First-principles data

Formula  System  Method  Remark  Distortion energy of the surface on adsorption [eV]  Energy cost of distorting the adsorbate from its free geometry to its adsorbed geometry [eV]  Adsorbate-surface interaction energy E_int at the adsorbed geometry [eV]  Nonlocal dispersion component of E_ads [eV]
WF6 adsorbed on hydroxylated monoclinic ZrO2(-111), with 4.5 bridging OH per nm²  coverage 0.75 per nm², intact  r²SCAN+rVV10  a bond of the surface opens  2.13  4.74  -9.73  -0.51